formula & case & theory & remark & electronic reaction energy [eV] & reaction free energy with each gas at 1 bar (200 °C) [eV] & reaction free energy with each gas at 1 bar (300 °C) [eV] & reaction free energy with each gas at 1 bar (400 °C) [eV] \\
\hline
the reaction Rh(cod)Cp(g) + 13 HCOOH(g) → Rh(s) + 26 CO(g) + 43/2 H2(g) & cod: 1,5-cyclooctadiene & rev-vdW-DF2 & this method missed its lab check, putting depositions too far uphill & 32.03 & 4.02 & -0.65 & -5.36 \\
the reaction MoO2F2(g) + 3/2 HCHO(g) → Mo(s) + 3/2 CO2(g) + 1/2 H2O(g) + 2 HF(g) & - & RPBE//rev-vdW-DF2 & this method missed its lab check, putting depositions too far uphill & 0.19 & -0.50 & -0.66 & -0.83 \\
reaction Co(tmeda)Cl2(g) + 8 SiH2Cl2(g) → CoSi2(s) + tmeda(g) + 6 SiHCl3(g) + 5 H2(g) & tmeda: tetramethylethylenediamine & r2SCAN+rVV10//rev-vdW-DF2 & this method missed its lab check, putting depositions too far uphill & -2.06 & -3.47 & -3.70 & -3.95 \\
reaction Ru(cymene)(chd)(g) + (CH3)3CNH2(g) → Ru(s) + C6H6(g) + 13/2 C2H4(g) + HCN(g) & chd: 1,3-cyclohexadiene, cymene: p-cymene & RPBE//rev-vdW-DF2 & this method missed its lab check, putting depositions too far uphill & 4.30 & -1.49 & -2.56 & -3.62 \\
the reaction 11 AlH3(N(CH3)3)(g) + RuF5(g) → RuAl6(s) + 5 AlF(g) + 11 N(CH3)3(g) + 33/2 H2(g) & - & optB88-vdW//rev-vdW-DF2 & this method missed its lab check, putting depositions too far uphill & -4.64 & -17.68 & -20.21 & -22.75 \\
reaction 3 MoCl5(g) + SiCl4(g) + 19/2 H2(g) → Mo3Si(s) + 19 HCl(g) & - & r2SCAN+rVV10//rev-vdW-DF2 & this method missed its lab check, putting depositions too far uphill & 4.10 & 0.30 & -0.50 & -1.28 \\
reaction 6 AlH3(N(CH3)3)(g) + 1/2 [ScI3]2(g) → Al3Sc(s) + 3 AlI(g) + 6 N(CH3)3(g) + 9 H2(g) & - & r2SCAN+rVV10//rev-vdW-DF2 & this method missed its lab check, putting depositions too far uphill & 6.08 & -1.27 & -2.69 & -4.13 \\
reaction NbCl5(g) + 11/2 Si2Cl6(g) + H2(g) → NbSi2(s) + 9 SiCl4(g) + 2 HCl(g) & - & RPBE//rev-vdW-DF2 & this method missed its lab check, putting depositions too far uphill & -0.99 & -2.90 & -3.25 & -3.58 \\
the reaction 1/2 Rh(s) + H2O2(g) → 1/2 RhO2(s) + H2O(g) & - & r2SCAN+rVV10//rev-vdW-DF2 & not checked against measurements & -2.66 & -2.53 & -2.50 & -2.47 \\
reaction SiH3CH3(g) → SiC(s) + 3 H2(g) & - & r2SCAN+rVV10//rev-vdW-DF2 & not checked against measurements & 0.08 & -1.11 & -1.29 & -1.48 \\
the reaction IrH(CO)4(g) + 4 H2O(g) → Ir(s) + 4 CO2(g) + 9/2 H2(g) & - & RPBE//rev-vdW-DF2 & this method missed its lab check, putting depositions too far uphill & -0.20 & -2.36 & -2.67 & -2.99 \\
reaction TiCl$_4$(g) + 4 SiH$_2$Cl$_2$(g) → TiSi$_2$(s) + 2 SiCl$_2$(g) + 8 HCl(g) & - & rev-vdW-DF2 & this method missed its lab check, putting depositions too far uphill & 8.68 & 5.36 & 4.71 & 4.06 \\
reaction 3 TiSi(s) + SiCl4(g) → 2 TiSi2(s) + TiCl4(g) & - & rev-vdW-DF2 & this method missed its lab check, putting depositions too far uphill & -0.53 & -0.69 & -0.72 & -0.76 \\
reaction 2 Ru(Me-amd)2(CO)2(g) + 4 SiHCl3(g) → Ru2Si3(s) + SiCl4(g) + 4 CH3NCCH2(g) + 4 HCN(g) + 4 CO(g) + 4 H2(g) + 8 HCl(g) & Me-amd: N,N'-dimethylacetamidinate & RPBE//rev-vdW-DF2 & this method missed its lab check, putting depositions too far uphill & 17.50 & 2.38 & -0.30 & -2.99 \\
the reaction Co(iPr-dad)2(g) + 37/2 AlH(CH3)2(g) → CoAl(s) + 35/2 AlH2(CH3)(g) + 21/2 CH3CCH(g) + 4 HCN(g) + 14 H2(g) & iPr-dad: 1,4-diisopropyl-1,4-diazabutadiene & optB88-vdW//rev-vdW-DF2 & this method missed its lab check, putting depositions too far uphill & 40.45 & 18.50 & 14.94 & 11.41 \\
tantalum deposition via TaF$_5$(g) + 5 AlI$_3$(g) → Ta(s) + 5 AlFI$_2$(g) + 5/2 I2(g) & - & rev-vdW-DF2 & this method missed its lab check, putting depositions too far uphill & 3.75 & 2.62 & 2.40 & 2.17 \\